Calculated properties

YV<sub>6</sub>Sn<sub>6</sub> (P6/mmm), In substituting for Sn (6-fold site), doped with 16.7% indium
functional: PBEsol+DMFT
largest lasting moment of a d shell in the paramagnet: 0.340 μB
largest instantaneous moment of a d shell: 1.971 μB

RuPdSi<sub>4</sub> (R-3m), Al substituting for Si (4-fold site), doped with 25% aluminum
functional: PBEsol+DMFT
largest lasting moment of a d shell in the paramagnet: 0.064 μB
largest instantaneous moment of a d shell: 1.363 μB